Computed values

1. M-type GdTaO4 (space group C2/c): PBE0 calculated largest gap near E_F 6.233 eV, calculated energy gap between occupied and unoccupied states 6.233 eV, largest local magnetic moment (spin contribution) 6.843 μB
2. Ta4VMo, film, in (110) orientation,, approximately 9 Å thick, with Ti on the outermost V sites: TM electronic density of states near the Fermi level (within about 0.2 eV) 1.162 states/eV per atom
3. cadmium telluride (space group Pbca, orthorhombic), (010) face, 18.4 Å thick film: PBEsol electron affinity χ 4.07 eV; vs experiment: CdTe (cubic, F-43m): electron affinity 4.28 eV
4. Ti5WGe2Si2 (space group Cmmm, orthorhombic), (010) face, 4.4 Å thick film: r2SCAN electronic density of states near the Fermi level (within about 0.2 eV) 0.631 states/eV per atom
5. K3CuC4N4 (space group R3c, rhombohedral), neutral nitrogen vacancy (site 1 of 2), 24 atoms per supercell: HSE06 calculated largest gap near E_F 2.781 eV, calculated energy gap between occupied and unoccupied states 2.781 eV, net spin magnetisation per cell 3 μB, largest local magnetic moment (spin contribution) 1.704 μB
6. K4Zr5O12 (space group P-3m1, trigonal), cesium-on-potassium substitution (site 2 of 2), substitution level 1/8: r2SCAN unit-cell parameter a 5.853 Å, cell length c 10.47 Å, average distance from the dopant site to its 9 nearest neighbors 2.996 Å, lattice volume change on a per-atom basis 0.894 %
7. ordered ZnSe0.125Te0.875 (space group Cm, monoclinic), neutral native zinc interstitial, 32-atom supercell, referenced to the pure elements: PET-OMAD-S (machine-learned potential) defect formation enthalpy ΔH_f 1.53 eV
8. GaSnBi (space group I4mm, tetragonal), (100) face, 12.0 Å thick film: HSE06 (remark: doubtful: it includes the strain energy of another functional's geometry) surface energy 0.34 J m⁻²
9. MgHfAs2 (space group R-3m, rhombohedral): PBEsol formation energy -0.77 eV per atom
10. rock-salt CdS (space group Fm-3m): r2SCAN+rVV10 strong optical absorption onset E_onset at 10 μm⁻¹ 3.017 eV, optical reflectance for 589 nm light 26.15 %, optical constant n at 589 nm 3.093, extinction coefficient k at 589 nm 0.000, optical constant n at 193 nm 1.616, extinction coefficient k at 193 nm 1.927; vs experiment: CdS (greenockite, P63mc): refractive index 2.506 (at 589 nm, anisotropic crystal)
11. ordered In0.5Ga0.5P (space group P-4m2, tetragonal): PBEsol calculated largest gap near E_F 0.959 eV, calculated energy gap between occupied and unoccupied states 0.959 eV; vs experiment: In0.5Ga0.5P (alloy, F-43m): band gap 1.9 eV (298 K, direct, random alloy (disordered Ga/In))
12. HfTiBi (space group Pnma, orthorhombic), (010) face, 7.6 Å thick film: HSE06 electron work function 3.68 eV